Computed values

| formula | symmetry | system | functional | remark | result |
|---|---|---|---|---|---|
| an O vacancy with added H near the interface of amorphous SiO2 on amorphous InGaZnO4 (model 2) | - | 3.2 Å into the amorphous InGaZnO4 from interface 1 | HSE | one site in one model; shallow levels aren't counted; the passivant doesn't stay bonded at the defect; includes a wider rearrangement of the stack | stable charge across the gap of amorphous InGaZnO4 3 e |
| amorphous-phase InGaZnO4 | - | O atom (of a hydroxyl; neighbours In at 2.14 Å (which has 6 O), Zn at 2.21 Å (6 O); H at 0.981 Å; 0.98 Å from the defect) at interstitial H (charge +1; as a hydroxyl; nearest metals Zn at 2.5 Å, Zn at 2.5 Å, In at 2.6 Å, In at 2.8 Å and In at 3.1 Å) | LAK ΔSCF on r2SCAN geometries | a learned potential made the glass; includes a lasting rearrangement of the glass; without the cell's charged background, about 0.2 eV higher per unit of positive charge | core-level O 1s binding-energy shift (relative to its element's mean in the defect-free film) 0.99 eV |
| alpha-Ga2O3 | R-3c | Sn on Ga's site, charge +1, no free-carrier scattering, 1e20 defects/cm³, averaged over directions | HSE06 (partly with r2SCAN force constants) + T-matrix and Boltzmann transport | the same calculation in r2SCAN missed its lab check on dopants that give free carriers | lattice thermal conductivity at 300 K (with only the defect's mass change) 14.2 W/(m K) |
| beta-Si3N4 | - | iron substitutional on silicon, in the growth that favours it most, with chemical potentials relative to the elements of 0 eV for Fe and -1.6 eV for Si | r2SCAN with HSE06 band edges | not checked against measurements | formation energy with Fermi level at valence band top (charge +1) 2.86 eV; formation energy with Fermi level at valence band top (charge 0) 3.36 eV; formation energy with Fermi level at valence band top (charge -1) 4.59 eV; formation energy with Fermi level at valence band top (charge -2) 8.64 eV; formation energy with Fermi level in mid gap 1.71 eV |
| 4H-SiC | - | nitrogen interstitial, 4H polytype, charge +1, C1 but nearly Cs symmetry, local vibrational mode: the 3rd highest of 3, in a phonon gap | r²SCAN | its lab check passed, but had no case like this | harmonic wavenumber 646 cm-1 |
| OH-terminated amorphous SiO2 (4.1 OH nm⁻²) | - | C atom (in C4H11O2Si; bonded to 3 H and O) of the adsorbed product of the step O-Si(nPr)(OMe)2* + H2O → O-Si(nPr)(OH)(OMe)* + MeOH (earlier: Si(nPr)(OMe)3 binds at O-H and loses OMe as MeOH), coverage 0.69 per nm² | r2SCAN ΔSCF on r2SCAN+rVV10 geometries | not checked against measurements; one small patch, and a learned potential made the glass; the surface is metastable, as it has a lower form; the product may have lower forms | core-level C 1s binding-energy shift (relative to C bonded to 3 H and O in gaseous Si(nPr)(OMe)3) -0.22 eV; initial-state part of the C 1s shift (relative to C bonded to 3 H and O in gaseous Si(nPr)(OMe)3) 0.28 eV; final-state (screening) part of the C 1s shift (relative to C bonded to 3 H and O in gaseous Si(nPr)(OMe)3) -0.50 eV |
| CuAl(310) slab | C2/m, #12 | outer planes as cut: Al/Cu/Cu/Al2 at depths of 0.0/0.2/0.5/0.9 Å, axes: 12.1 × 4.1 × 6.9 Å | optB88-vdW//rev-vdW-DF2 | not checked against measurements | surface energy (at mid-range chemical potentials) 1.48 J/m2 |
| amorphous 1:3:6 indium-gallium-zinc oxide | - | O atom (neighbours Ga at 1.87 Å (which has 4 O), Zn at 1.97 Å (4 O), Zn at 1.97 Å (4 O), Zn at 2.25 Å (5 O)), defect-free, quenched sample 2 | LAK ΔSCF on r2SCAN geometries | not checked against measurements; a learned potential made the glass | core-level O 1s binding-energy shift (relative to its element's mean in the defect-free film) -0.24 eV |